- Ca2V3O8 (C2/m), biaxially strained by +0.75% in the (001) plane: r²SCAN theoretical band gap 0.32 eV